DFT results

- MFM capacitor at 0 V (ferroelectric: Pca21 Hf$_{0.5}$Zr$_{0.5}$O$_2$ (111), both electrodes: Pt (111)), 6 cation planes thick, ordered alloy, fcc Pt strained to fit the film, abrupt single-domain model, polarization counted from cubic fluorite, with 1/2 O removed for each outermost cation at its top interface, polarized away from the top interface, at the interface that the polarization points away from: r2SCAN+rVV10 (remark: not checked against measurements) areal density of Zr(film)–Pt(electrode) contacts 15.5 per nm², smallest interatomic separation between film-side Zr and electrode-side Pt 2.78 Å, average contact length d$_{avg}$ from zirconium in the film to platinum in the electrode 3.25 Å